Simulation summary

the rocksalt AlN(110) surface (t_film = 15.7 Å) was studied in LAK, where its computed band gap Eg equals 1.7 eV. In experiments on bulk AlN (wurtzite, P63mc), the band gap is 6.28 eV (300 K).